Al2 B2 Ba1 O7 in No. 155 ((0001) plane strained biaxially by -1.5%) was studied in CHGNet 0.3.0 (machine-learned potential), where its volume per atom equals 15.3 Å³/atom.
Within MACE-MPA-0 (machine-learned potential), RuCo2NiSi8 in Cm is found to have a formation enthalpy of -0.41 eV per atom.